amorphous SiO2 with a surface OH concentration of 4.1 per nm², reaction O-H* + O-SiF3* → (O)2SiF2* + HF (later ligand exchange; following O-H* + SiF4 → O-SiF3* + HF; the grafted Si is bonded to one O of the surface), 1.45 nm² cell | rev-vdW-DF2//r²SCAN+rVV10 (remark: r2SCAN+rVV10 missed its lab check on barriers; a higher saddle may lie on the way; one patch of a glass that a learned potential made) | activation barrier 0.87 eV | reverse barrier (from the adsorbed products) 0.46 eV